Crystal, Space group, Theory, Remark, Largest lasting moment of a d shell in the paramagnet [μB], Largest instantaneous moment of a d shell [μB]
Ru5MnSi4, "P4/mmm, tetragonal", PBEsol+DMFT, not the ground state, 3.503, 3.685